Computed values

Compound, Case, Method, Remark, Vertical trap level ET − EV(a-InGa3Zn2O8) for charge 0 → -1 [eV], Energy gained by relaxing the defect in charge state -1 from the geometry of charge state 0 [eV], ΔQ between the relaxed geometries of charge states 0 and -1 [amu^½ Å]
Zn_Al near the a-Al2O3/a-InGa3Zn2O8 interface, "1.5 Å into the amorphous Al2O3 from interface 1, at a site bonded to 4 O", HSE06, one site in one model; the glass itself may hold the carrier; this method missed its lab check; includes rebonding, 2.62, 1.88, 5.0
Ga on Hf's site near the interface of amorphous HfO2 on amorphous InGa3Zn2O8, "6.1 Å into the amorphous HfO2 from interface 1, at a site bonded to 7 O", HSE06, one site in one model; a metastable level; this method missed its lab check; includes rebonding, 3.47, 2.04, 9.8